{"formula": "junction between silicon and Ge1−xSnx (x = 0.03125) on Si0.96Ge0.04(110)", "xc": "HSE06 + SOC", "band offset CBM(Ge0.96875Sn0.03125) − CBM(Si) [eV]": 0.0695, "band offset VBM(Si) − VBM(Ge0.96875Sn0.03125) [eV]": -1.13, "calculated band gap Eg of Si [eV]": 1.11, "calculated band gap Eg of Ge0.96875Sn0.03125 [eV]": 0.0515}
{"formula": "junction between InxGa1−xAs (x = 0.75) and In0.125Al0.875As0.25Sb0.75 on InAs(110)", "xc": "HSE06 + SOC", "band offset CBM(In0.125Al0.875As0.25Sb0.75) − CBM(In0.75Ga0.25As) [eV]": 1.38, "band offset VBM(In0.75Ga0.25As) − VBM(In0.125Al0.875As0.25Sb0.75) [eV]": -0.105, "calculated band gap Eg of In0.75Ga0.25As [eV]": 0.174, "calculated band gap Eg of In0.125Al0.875As0.25Sb0.75 [eV]": 1.45}
{"formula": "junction between lanthanum gallate and sodium antimonate on LaAl0.5Ga0.5O3(001)", "xc": "a dielectric-dependent hybrid + SOC", "remark": "this method failed a lab check: barrier for electrons", "band offset CBM(NaSbO3) − CBM(LaGaO3) [eV]": -3.01}
{"formula": "junction between In0.1875Ga0.8125As0.6875Sb0.3125 and Al0.4375Ga0.5625As0.1875Sb0.8125 on InP(001)", "xc": "HSE06 + SOC", "band offset CBM(Al0.4375Ga0.5625As0.1875Sb0.8125) − CBM(In0.1875Ga0.8125As0.6875Sb0.3125) [eV]": 0.737, "band offset VBM(In0.1875Ga0.8125As0.6875Sb0.3125) − VBM(Al0.4375Ga0.5625As0.1875Sb0.8125) [eV]": -0.214, "calculated band gap Eg of In0.1875Ga0.8125As0.6875Sb0.3125 [eV]": 0.569, "calculated band gap Eg of Al0.4375Ga0.5625As0.1875Sb0.8125 [eV]": 1.09}
{"formula": "junction between InxGa1−xAs (x = 0.8125) and In0.1875Al0.8125As0.75Sb0.25 on InP(001)", "xc": "HSE06 + SOC", "band offset CBM(In0.1875Al0.8125As0.75Sb0.25) − CBM(In0.8125Ga0.1875As) [eV]": 1.02, "band offset VBM(In0.8125Ga0.1875As) − VBM(In0.1875Al0.8125As0.75Sb0.25) [eV]": 0.194, "calculated band gap Eg of In0.8125Ga0.1875As [eV]": 0.421, "calculated band gap Eg of In0.1875Al0.8125As0.75Sb0.25 [eV]": 1.63}
{"formula": "junction between In0.0625Ga0.9375As0.6875P0.3125 and InxAl1−xP (x = 0.125) on GaAs(001)", "xc": "HSE06 + SOC", "band offset CBM(In0.125Al0.875P) − CBM(In0.0625Ga0.9375As0.6875P0.3125) [eV]": -0.262, "band offset VBM(In0.0625Ga0.9375As0.6875P0.3125) − VBM(In0.125Al0.875P) [eV]": 0.737, "calculated band gap Eg of In0.0625Ga0.9375As0.6875P0.3125 [eV]": 1.47, "calculated band gap Eg of In0.125Al0.875P [eV]": 1.95}
{"formula": "junction between gallium antimonide and aluminum antimonide on AlAs0.25Sb0.75(001)", "xc": "HSE06 + SOC", "band offset CBM(AlSb) − CBM(GaSb) [eV]": 0.242, "band offset VBM(GaSb) − VBM(AlSb) [eV]": 0.453, "calculated band gap Eg of GaSb [eV]": 0.650, "calculated band gap Eg of AlSb [eV]": 1.34, "experiment": "the interface of GaSb with AlSb: conduction band offset = 0.5 eV (AlSb's edge is the higher, superlattice), valence band offset = 0.4 eV (in size)"}
{"formula": "junction between KTaxSb1−xO3 (x = 0.5) and PbHfxTi1−xO3 (x = 0.5) on La0.5Y0.5ScO3(001)", "xc": "a dielectric-dependent hybrid + SOC", "remark": "this method failed a lab check: barrier for electrons", "band offset CBM(PbHf0.5Ti0.5O3) − CBM(KTa0.5Sb0.5O3) [eV]": -0.248}
{"formula": "MgTe/Cd0.25Mg0.75Te on CdTe(001)", "xc": "HSE06 + SOC", "band offset CBM(Cd0.25Mg0.75Te) − CBM(MgTe) [eV]": -0.328, "band offset VBM(MgTe) − VBM(Cd0.25Mg0.75Te) [eV]": -0.178, "calculated band gap Eg of MgTe [eV]": 2.93, "calculated band gap Eg of Cd0.25Mg0.75Te [eV]": 2.43}
{"formula": "Si0.5625Ge0.4375/Si on Si0.75Ge0.25(001)", "xc": "HSE06 + SOC", "band offset CBM(Si) − CBM(Si0.5625Ge0.4375) [eV]": -0.307, "band offset VBM(Si0.5625Ge0.4375) − VBM(Si) [eV]": 0.333, "calculated band gap Eg of Si0.5625Ge0.4375 [eV]": 0.936, "calculated band gap Eg of Si [eV]": 0.961}
{"formula": "In0.8125Ga0.1875As0.6875P0.3125/In0.875Ga0.125As0.1875P0.8125 on InP(001)", "xc": "HSE06 + SOC", "band offset CBM(In0.875Ga0.125As0.1875P0.8125) − CBM(In0.8125Ga0.1875As0.6875P0.3125) [eV]": 0.197, "band offset VBM(In0.8125Ga0.1875As0.6875P0.3125) − VBM(In0.875Ga0.125As0.1875P0.8125) [eV]": 0.260, "calculated band gap Eg of In0.8125Ga0.1875As0.6875P0.3125 [eV]": 0.728, "calculated band gap Eg of In0.875Ga0.125As0.1875P0.8125 [eV]": 1.19}
{"formula": "junction between Si1−xGex (x = 0.875) and Si1−xGex (x = 0.5) on Si(001)", "xc": "HSE06 + SOC", "band offset CBM(Si0.5Ge0.5) − CBM(Si0.125Ge0.875) [eV]": -0.152, "band offset VBM(Si0.125Ge0.875) − VBM(Si0.5Ge0.5) [eV]": 0.399, "calculated band gap Eg of Si0.125Ge0.875 [eV]": 0.534, "calculated band gap Eg of Si0.5Ge0.5 [eV]": 0.781}
{"formula": "In0.6875Ga0.3125As/In0.1875Al0.8125As0.4375Sb0.5625 on In0.75Al0.25As(001)", "xc": "HSE06 + SOC", "band offset CBM(In0.1875Al0.8125As0.4375Sb0.5625) − CBM(In0.6875Ga0.3125As) [eV]": 1.19, "band offset VBM(In0.6875Ga0.3125As) − VBM(In0.1875Al0.8125As0.4375Sb0.5625) [eV]": -0.0799, "calculated band gap Eg of In0.6875Ga0.3125As [eV]": 0.405, "calculated band gap Eg of In0.1875Al0.8125As0.4375Sb0.5625 [eV]": 1.51}
{"formula": "junction between In0.1875Ga0.8125As0.5625P0.4375 and InxAl1−xP (x = 0.25) on GaAs(001)", "xc": "HSE06 + SOC", "band offset CBM(In0.25Al0.75P) − CBM(In0.1875Ga0.8125As0.5625P0.4375) [eV]": -0.128, "band offset VBM(In0.1875Ga0.8125As0.5625P0.4375) − VBM(In0.25Al0.75P) [eV]": 0.655, "calculated band gap Eg of In0.1875Ga0.8125As0.5625P0.4375 [eV]": 1.52, "calculated band gap Eg of In0.25Al0.75P [eV]": 2.05}
{"formula": "junction between Hg0.125Zn0.875S0.375Te0.625 and ZnxMg1−xSe (x = 0.9375) on GaAs(001)", "xc": "HSE06 + SOC", "band offset CBM(Zn0.9375Mg0.0625Se) − CBM(Hg0.125Zn0.875S0.375Te0.625) [eV]": 0.00732, "band offset VBM(Hg0.125Zn0.875S0.375Te0.625) − VBM(Zn0.9375Mg0.0625Se) [eV]": 0.935, "calculated band gap Eg of Hg0.125Zn0.875S0.375Te0.625 [eV]": 1.43, "calculated band gap Eg of Zn0.9375Mg0.0625Se [eV]": 2.37}
{"formula": "junction between In0.5Al0.3125Ga0.1875As and GaAs1−xSbx (x = 0.5) on InP(001)", "xc": "HSE06 + SOC", "band offset CBM(GaAs0.5Sb0.5) − CBM(In0.5Al0.3125Ga0.1875As) [eV]": 0.194, "band offset VBM(In0.5Al0.3125Ga0.1875As) − VBM(GaAs0.5Sb0.5) [eV]": -0.567, "calculated band gap Eg of In0.5Al0.3125Ga0.1875As [eV]": 1.11, "calculated band gap Eg of GaAs0.5Sb0.5 [eV]": 0.741}
{"formula": "Hg0.6875Cd0.3125Te/Hg0.375Cd0.625Se0.5625Te0.4375 on CdTe(001)", "xc": "HSE06 + SOC", "band offset CBM(Hg0.375Cd0.625Se0.5625Te0.4375) − CBM(Hg0.6875Cd0.3125Te) [eV]": 0.0153, "band offset VBM(Hg0.6875Cd0.3125Te) − VBM(Hg0.375Cd0.625Se0.5625Te0.4375) [eV]": 0.295, "calculated band gap Eg of Hg0.6875Cd0.3125Te [eV]": 0.105, "calculated band gap Eg of Hg0.375Cd0.625Se0.5625Te0.4375 [eV]": 0.416}
{"formula": "junction between GaAs1−xSbx (x = 0.25) and InxGa1−xAs (x = 0.4375) on In0.375Al0.625As(001)", "xc": "HSE06 + SOC", "band offset CBM(In0.4375Ga0.5625As) − CBM(GaAs0.75Sb0.25) [eV]": -0.277, "band offset VBM(GaAs0.75Sb0.25) − VBM(In0.4375Ga0.5625As) [eV]": 0.254, "calculated band gap Eg of GaAs0.75Sb0.25 [eV]": 0.742, "calculated band gap Eg of In0.4375Ga0.5625As [eV]": 0.719}
{"formula": "junction between InAs1−xPx (x = 0.0625) and InxAl1−xAs (x = 0.5) on InAs0.5P0.5(001)", "xc": "HSE06 + SOC", "band offset CBM(In0.5Al0.5As) − CBM(InAs0.9375P0.0625) [eV]": 0.625, "band offset VBM(InAs0.9375P0.0625) − VBM(In0.5Al0.5As) [eV]": 0.239, "calculated band gap Eg of InAs0.9375P0.0625 [eV]": 0.375, "calculated band gap Eg of In0.5Al0.5As [eV]": 1.24}
{"formula": "junction between GaAs1−xSbx (x = 0.6875) and InxAl1−xAs (x = 0.25) on In0.25Al0.75As(001)", "xc": "HSE06 + SOC", "band offset CBM(In0.25Al0.75As) − CBM(GaAs0.3125Sb0.6875) [eV]": 0.0815, "band offset VBM(GaAs0.3125Sb0.6875) − VBM(In0.25Al0.75As) [eV]": 1.13, "calculated band gap Eg of GaAs0.3125Sb0.6875 [eV]": 0.720, "calculated band gap Eg of In0.25Al0.75As [eV]": 1.93}
{"formula": "junction between gallium arsenide and ZnxMg1−xSe (x = 0.625) on GaAs(110)", "xc": "HSE06 + SOC", "remark": "this method failed a lab check: barrier for electrons", "band offset CBM(Zn0.625Mg0.375Se) − CBM(GaAs) [eV]": 0.155}
{"formula": "junction between In0.9375Al0.0625As0.3125P0.6875 and ZnSe1−xTex (x = 0.75) on InP(110)", "xc": "HSE06 + SOC", "remark": "this method failed a lab check: barrier for electrons", "band offset CBM(ZnSe0.25Te0.75) − CBM(In0.9375Al0.0625As0.3125P0.6875) [eV]": 0.879}
{"formula": "junction between In0.3125Ga0.6875As0.8125Sb0.1875 and GaAs1−xSbx (x = 0.4375) on InP(001)", "xc": "HSE06 + SOC", "band offset CBM(GaAs0.5625Sb0.4375) − CBM(In0.3125Ga0.6875As0.8125Sb0.1875) [eV]": 0.323, "band offset VBM(In0.3125Ga0.6875As0.8125Sb0.1875) − VBM(GaAs0.5625Sb0.4375) [eV]": -0.145, "calculated band gap Eg of In0.3125Ga0.6875As0.8125Sb0.1875 [eV]": 0.513, "calculated band gap Eg of GaAs0.5625Sb0.4375 [eV]": 0.690}
{"formula": "junction between indium arsenide and Al0.4375Ga0.5625As0.25Sb0.75 on InP(001)", "xc": "HSE06 + SOC", "band offset CBM(Al0.4375Ga0.5625As0.25Sb0.75) − CBM(InAs) [eV]": 1.18, "band offset VBM(InAs) − VBM(Al0.4375Ga0.5625As0.25Sb0.75) [eV]": -0.341, "calculated band gap Eg of InAs [eV]": 0.319, "calculated band gap Eg of Al0.4375Ga0.5625As0.25Sb0.75 [eV]": 1.15}
{"formula": "junction between InxGa1−xN (x = 0.25) and AlxGa1−xN (x = 0.6875) on GaN(10−10)", "xc": "HSE06 + SOC", "band offset CBM(Al0.6875Ga0.3125N) − CBM(In0.25Ga0.75N) [eV]": 1.27, "calculated band gap Eg of In0.25Ga0.75N [eV]": 2.43, "calculated band gap Eg of Al0.6875Ga0.3125N [eV]": 4.28}
{"formula": "junction between InxGa1−xAs (x = 0.875) and In0.625Al0.3125Ga0.0625As on In0.75Al0.25As(001)", "xc": "HSE06 + SOC", "band offset CBM(In0.625Al0.3125Ga0.0625As) − CBM(In0.875Ga0.125As) [eV]": 0.401, "band offset VBM(In0.875Ga0.125As) − VBM(In0.625Al0.3125Ga0.0625As) [eV]": 0.169, "calculated band gap Eg of In0.875Ga0.125As [eV]": 0.353, "calculated band gap Eg of In0.625Al0.3125Ga0.0625As [eV]": 0.924}
{"formula": "junction between In0.5Al0.375Ga0.125As and GaAs1−xSbx (x = 0.9375) on InP(001)", "xc": "HSE06 + SOC", "band offset CBM(GaAs0.0625Sb0.9375) − CBM(In0.5Al0.375Ga0.125As) [eV]": 0.486, "band offset VBM(In0.5Al0.375Ga0.125As) − VBM(GaAs0.0625Sb0.9375) [eV]": -0.991, "calculated band gap Eg of In0.5Al0.375Ga0.125As [eV]": 1.19, "calculated band gap Eg of GaAs0.0625Sb0.9375 [eV]": 0.688}
{"formula": "junction between InxGa1−xAs (x = 0.5625) and In0.1875Al0.75Ga0.0625As0.875Sb0.125 on InP(001)", "xc": "HSE06 + SOC", "band offset CBM(In0.1875Al0.75Ga0.0625As0.875Sb0.125) − CBM(In0.5625Ga0.4375As) [eV]": 0.856, "band offset VBM(In0.5625Ga0.4375As) − VBM(In0.1875Al0.75Ga0.0625As0.875Sb0.125) [eV]": 0.190, "calculated band gap Eg of In0.5625Ga0.4375As [eV]": 0.601, "calculated band gap Eg of In0.1875Al0.75Ga0.0625As0.875Sb0.125 [eV]": 1.65}
{"formula": "junction between InxGa1−xAs (x = 0.1875) and InxAl1−xP (x = 0.25) on GaAs(001)", "xc": "HSE06 + SOC", "band offset CBM(In0.25Al0.75P) − CBM(In0.1875Ga0.8125As) [eV]": 0.111, "band offset VBM(In0.1875Ga0.8125As) − VBM(In0.25Al0.75P) [eV]": 0.904, "calculated band gap Eg of In0.1875Ga0.8125As [eV]": 1.03, "calculated band gap Eg of In0.25Al0.75P [eV]": 2.05}
{"formula": "Zn0.5625Cd0.4375Te/MgTe on Zn0.1875Cd0.8125Te(001)", "xc": "HSE06 + SOC", "band offset CBM(MgTe) − CBM(Zn0.5625Cd0.4375Te) [eV]": 0.767, "band offset VBM(Zn0.5625Cd0.4375Te) − VBM(MgTe) [eV]": 0.814, "calculated band gap Eg of Zn0.5625Cd0.4375Te [eV]": 1.43, "calculated band gap Eg of MgTe [eV]": 3.01}
{"formula": "In0.5Al0.5As/In0.0625Al0.9375As on InP(001)", "xc": "HSE06 + SOC", "band offset CBM(In0.0625Al0.9375As) − CBM(In0.5Al0.5As) [eV]": 0.156, "band offset VBM(In0.5Al0.5As) − VBM(In0.0625Al0.9375As) [eV]": 0.0740, "calculated band gap Eg of In0.5Al0.5As [eV]": 1.43, "calculated band gap Eg of In0.0625Al0.9375As [eV]": 1.66}
{"formula": "β-Al0.25Ga1.75O3/β-Al1.5Ga0.5O3 on β-AlGaO3(−201)", "xc": "a dielectric-dependent hybrid + SOC", "band offset CBM(β-Al1.5Ga0.5O3) − CBM(β-Al0.25Ga1.75O3) [eV]": 1.09, "calculated band gap Eg of β-Al0.25Ga1.75O3 [eV]": 5.46, "calculated band gap Eg of β-Al1.5Ga0.5O3 [eV]": 6.93}